Simulation summary

Crystal & Symmetry & Theory & Bandgap computed using r2SCAN with SOC [eV] & experiment \\
\hline
LiSrN & P42/mmc & r²SCAN with spin-orbit coupling & 0.62 & - \\
trigonal Hg2TeS & #154 & r²SCAN with spin-orbit coupling & 0.99 & - \\
Rb2PdI5 & C2/m & r²SCAN with spin-orbit coupling & 0.14 & - \\
antifluorite Rb2Te & #225 & r²SCAN with spin-orbit coupling & 2.11 & Rb2Te (phase not stated): band gap = 3.3 eV \\
trigonal GaTeI & #156 & r²SCAN with spin-orbit coupling & 0.94 & - \\
HgZnGeSe4 & I-4 & r²SCAN with spin-orbit coupling & 1.00 & - \\
tetragonal KTlTe2 & #140 & r²SCAN with spin-orbit coupling & 0.13 & - \\